| compound | space group | case | method | remark | result |
|---|---|---|---|---|---|
| TiNb3C2P2 | P3m1 | - | r2SCAN | - | density of states within about 0.2 eV of the Fermi energy 0.269 states/eV per atom |
| WMoC(101̄0) surface | P3̄m1 | film thickness 7.9 Å | LDA | - | density of states within about 0.2 eV of the Fermi energy 0.660 states/eV per atom |
| Rh₂Pd₇(101̄0) surface | P3̄1m | film thickness 8.2 Å | HSE06 | - | density of states within about 0.2 eV of the Fermi energy 1.001 states/eV per atom |
| orthorhombic PdSn(110) surface | - | film thickness 9.9 Å | rev-vdW-DF2 | doubtful | density of states within about 0.2 eV of the Fermi energy 0.363 states/eV per atom |
| Ca₃InGa | Cmcm | - | r2SCAN | - | density of states within about 0.2 eV of the Fermi energy 0.462 states/eV per atom |
| Y5AuTe4 | I4/m | (001) surface, 6.1 Å film | r2SCAN | doubtful | density of states within about 0.2 eV of the Fermi energy 0.617 states/eV per atom |
| EuOF(0001) surface | R3̄m | film thickness 12.8 Å | PBEsol | - | density of states within about 0.2 eV of the Fermi energy 1.880 states/eV per atom; spin polarization near the Fermi level 100 %; largest single-site spin moment (m_max) 6.061 μ_B |
| Ta₄Rh₅(100) surface | I4/mmm | film thickness 8.4 Å | HSE06 | - | density of states within about 0.2 eV of the Fermi energy 0.630 states/eV per atom |
| MgSc₃In₂ | - | (110) film, ~8 Å thick, outermost In replaced by Tl | r2SCAN | - | density of states within about 0.2 eV of the Fermi energy 1.177 states/eV per atom |
| IrIn₂BiO₈(010) surface | Cmmm | film thickness 6.9 Å | PBEsol | not the ground state | density of states within about 0.2 eV of the Fermi energy 0.166 states/eV per atom; spin polarization near the Fermi level 33.93 %; largest single-site spin moment (m_max) 0.792 μ_B |
| ordered PdIn₀.₅Al₀.₅(110) surface | P4/mmm | film thickness 13.0 Å | MVS | doubtful | density of states within about 0.2 eV of the Fermi energy 0.328 states/eV per atom |
| Mn2Co3Al | Cmmm | (010) surface, 17.8 Å film | optB88-vdW | - | density of states within about 0.2 eV of the Fermi energy 0.654 states/eV per atom; spin polarization near the Fermi level 38.19 %; largest single-site spin moment (m_max) 3.111 μ_B |
| LaPdSi(110) surface | I4₁md | film thickness 12.0 Å | LDA | - | density of states within about 0.2 eV of the Fermi energy 0.582 states/eV per atom |
| NiAs-type ScTe | P63/mmc | (11-20) surface, 10.1 Å film | r2SCAN | - | density of states within about 0.2 eV of the Fermi energy 0.757 states/eV per atom |
| NbNi₂Si₂ | I4/mmm | - | HSE06 | - | density of states within about 0.2 eV of the Fermi energy 0.291 states/eV per atom |
| CrNi₅Zn₄(110) surface | P4/mmm | film thickness 7.3 Å | r2SCAN+rVV10 | doubtful | density of states within about 0.2 eV of the Fermi energy 0.585 states/eV per atom |
| NbVB(001) surface | I4/mmm | film thickness 6.5 Å | PBEsol | - | density of states within about 0.2 eV of the Fermi energy 0.706 states/eV per atom |
| L12 TaIr₃(311) surface | - | film thickness 5.9 Å | MS-PBEl | - | density of states within about 0.2 eV of the Fermi energy 1.092 states/eV per atom |
| Ti₄C₂SbP(112̄0) surface | P6̄m2 | film thickness 6.3 Å | HSE06 | - | density of states within about 0.2 eV of the Fermi energy 0.377 states/eV per atom |
| CrPt₅ | P4/mmm | - | HSE06 | - | density of states within about 0.2 eV of the Fermi energy 0.656 states/eV per atom; spin polarization near the Fermi level 49.24 %; largest single-site spin moment (m_max) 3.265 μ_B |
| HfRhAs | P6̄2m | - | PBEsol | - | density of states within about 0.2 eV of the Fermi energy 0.397 states/eV per atom; Hill-averaged shear modulus G_H 70.35 GPa; Hill-averaged Young's modulus 188.5 GPa; stiffness matrix element C11 270.5 GPa; stiffness matrix element C12 154.1 GPa; stiffness matrix element C13 159.6 GPa |
| Mg₂Pd₄Sn₃ | - | (001) film, film thickness ca. 9 Å, {0001} surface in the underlying hexagonal setting | PBEsol | - | density of states within about 0.2 eV of the Fermi energy 0.664 states/eV per atom |
| Zr₂Ni₃CuGa₂ | P3m1 | - | PBEsol | - | density of states within about 0.2 eV of the Fermi energy 0.525 states/eV per atom; Hill-averaged shear modulus G_H 72.03 GPa; Hill-averaged Young's modulus 188.1 GPa; stiffness matrix element C11 271.4 GPa; stiffness matrix element C12 123.0 GPa; stiffness matrix element C13 99.27 GPa |
| Ta₂NbWC₂(112̄0) surface | P3m1 | film thickness 9.3 Å | PBEsol | - | density of states within about 0.2 eV of the Fermi energy 0.688 states/eV per atom |